Computed values

formula & symmetry & case & measured & theory & remark & E_surf [J m-2] \\
\hline
Cs2NF & Imm2 & (100) surface, 5.6-Å-thick slab & - & GGA-PBEsol & - & -1.13 \\
SnSiO4 & P21212 & (010) surface, 9.8 Å film & - & WC & doubtful: it includes the strain energy of another functional's geometry & 1.32 \\
hcp lanthanum metal & - & (0001) surface, 9.1-Å-thick slab & - & WC & - & 0.86 \\
PdNiGeSi & Pmn21 & (100) surface, 3.4-Å-thick slab & - & GGA-PBEsol & - & 1.48 \\
Zr2TiN3 & Immm & (001) surface, 9.4 Å film & - & MACE-MPA-0 (machine-learned potential) & - & 2.29 \\
Ir5CoAl6 & Cmmm & (010) surface, 19.1-Å-thick slab & - & GGA-PBE & - & 1.77 \\
Al (aluminium) & Fm-3m & (001) surface, 8.0-Å-thick slab & Al (fcc, Fm-3m): mean surface energy = 1.169 J/m² (polycrystal, ultrasonic measurement) & MS2 & doubtful: it includes the strain energy of another functional's geometry & 1.13 \\
HfSe & P-6m2 & (11-20) surface, 7.0 Å film & - & GGA-PBEsol & - & 1.67 \\
ScInO3 & C2/m & (100) surface, 5.8-Å-thick slab & - & GGA-PBE & - & 0.88 \\
hexagonal trisodium bismuthide & P63/mmc & (10-10) surface, 4.7-Å-thick slab & - & PET-OMAD-S (machine-learned potential) & - & 0.46 \\
Lu2S3 (lutetium(III) sulfide) & R-3c & (0001) surface, 12.0-Å-thick slab & - & GGA-PBE & doubtful: it includes the strain energy of another functional's geometry & 0.25 \\
InGaSb2 & P3m1 & (11-20) surface, 6.8 Å film & - & DFT-LDA & doubtful: it includes the strain energy of another functional's geometry & 0.52 \\
MgSnO2 & P21/m & (010) surface, 7.0-Å-thick slab & - & GGA-PBE & doubtful: it includes the strain energy of another functional's geometry & 0.74 \\
Hf2TiN3 & Immm & (010) surface, 6.7-Å-thick slab & - & GGA-PBE & - & 1.40 \\
RhCo & R-3m & (10-10) surface, 6.0 Å film & - & GGA-PBEsol & - & 2.64 \\
Ga3AsSb2 & I-4m2 & (100) surface, 10.6-Å-thick slab & - & SCAN & doubtful: it includes the strain energy of another functional's geometry & 0.61 \\
GaAlNP & P3m1 & (11-20) surface, 7.0-Å-thick slab & - & PBE+D4 & doubtful: it includes the strain energy of another functional's geometry & 0.73 \\
ordered Mg0.5Zn0.5Se & P63mc & (10-10) surface, 7.2-Å-thick slab & - & DFT-LDA & doubtful: it includes the strain energy of another functional's geometry & 0.49 \\
fcc metallic rhodium & - & (111) surface, 6.6-Å-thick slab & - & GGA-PBEsol & - & 2.43 \\
Ni2Al5 & R-3m & (11-20) surface, 5.6 Å film & - & revPBE & doubtful: it includes the strain energy of another functional's geometry & 1.36 \\
ordered Sc0.25Al0.75N & Cm & (010) surface, 4.8-Å-thick slab & - & GGA-PBEsol & - & 2.01 \\
ordered CdS0.5Se0.5 & P3m1 & (11-20) surface, 8.6-Å-thick slab & - & Stillinger-Weber (force field) & - & 0.84 \\
AuCuSn8 & C222 & (100) surface, 13.3-Å-thick slab & - & MACE-MPA-0 (machine-learned potential) & - & 0.42 \\
Hf2TiC3 & I4/mmm & (110) surface, 4.5-Å-thick slab & - & GGA-PBEsol & - & 1.99 \\
ordered Sn0.5Ge0.5O2 & Cmmm & (100) surface, 13.1-Å-thick slab & - & GGA-PBE & - & 0.94 \\
alpha-quartz germanium oxide & - & (0001) surface, 7.6-Å-thick slab & - & TPSS & doubtful: it includes the strain energy of another functional's geometry & 0.86 \\
ordered GeS0.2Te0.8 & Cm & (010) surface, 6.1-Å-thick slab & - & PET-OMat-S (machine-learned potential) & - & 0.34 \\
K2TiF6 (potassium hexafluorotitanate(IV)) & P-3m1 & (10-10) surface, 14.8-Å-thick slab & - & r2SCAN+D3(BJ)-ATM & doubtful: it includes the strain energy of another functional's geometry & 0.32 \\
hexagonal niobium diboride & - & (10-11) surface, 4.2-Å-thick slab & - & GGA-PBEsol & - & 2.47 \\
YCuAs2 & P4/nmm & (100) surface, 3.9 Å film & - & SevenNet-0 (machine-learned potential) & - & 0.77 \\
SiO2 (silicon dioxide) & Pna21 & (010) surface, 7.0-Å-thick slab & SiO2 (amorphous): mean surface energy = 0.259 J/m² (296 K, heat of solution) & GGA-PBE & doubtful: it includes the strain energy of another functional's geometry & 1.86 \\
Hf2TiCN2 & P3m1 & (11-20) surface, 7.9-Å-thick slab & - & r2SCAN meta-GGA & - & 3.23 \\